{"formula": "Zr2Br3ClI4", "sg": "P1", "xc": "r2SCAN0", "remark": "doubtful: it includes the strain energy of another functional's geometry", "energy of mixing from ZrBr2I2 and ZrCl2I2 in the C2/c structure [meV/atom]": 0.350}